DFT results

- elpasolite Cs2NaBiF6 (Fm-3m, no. 225): HSE06, of the electrons alone, at long wavelengths optical birefringence 0.000, optical index n 1.520
- Sc2PbTe (P-6m2), wavelength: 633, thickness: 10: r2SCAN+rVV10 lowest plasma energy ħω_p over all polarisations 1.90 eV, reflectivity R(λ = 633 nm) 43 %, −ε1/ε2 at 633 nm 0.00, lightness index L* 72, CIELAB red–green component -2, CIE 1976 colour parameter b* 7
- rhombohedral CuZnTeI (R3m, no. 160): DFT-HSE06 net spin moment 0.00 μ_B/atom
- monoclinic Cd2OF2 (Cc, no. 9): DFT-HSE06 calculated minimum vertical gap between the valence and conduction bands 2.74 eV
- cubic TlSbSe2 (Fd-3m, no. 227): DFT-r2SCAN net spin moment 0.00 μ_B/atom
- CsAuSe4 (C2/m): r2SCAN+rVV10 net spin moment 0.00 μ_B/atom
- Na2TaAsO6 (Fm-3m): DFT-r2SCAN formation energy from the elements -2.20 eV per atom
- monoclinic CaCd2TeO6 (P21/c, no. 14): DFT-r2SCAN net spin moment 0.00 μ_B/atom
- Li2PdF4 (C2/m): DFT-HSE06 calculated minimum vertical gap between the valence and conduction bands 2.99 eV
- orthorhombic LaB2N3 (Cmc21, no. 36): DFT-r2SCAN calculated Eg 1.97 eV
- rhombohedral Bi2TeF4 (R3m, no. 160): rev-vdW-DF2 net spin moment 0.00 μ_B/atom
- rhombohedral ordered PtSe0.5S1.5 (R-3m, no. 166): r2SCAN+rVV10 net spin moment 0.00 μ_B/atom